We ran PET-OMAD-S (machine-learned potential) on GaPtLi2 (#216) and found that its bulk modulus is 87 GPa. When zircon (ZrSiO4) is calculated with DFT (PBEsol), the bulk modulus is 221 GPa. Experimentally, it has a bulk modulus of 227 GPa (zircon, single crystal, 298 K, assumed K' of 6.5; data considered anomalous, high-pressure X-ray diffraction).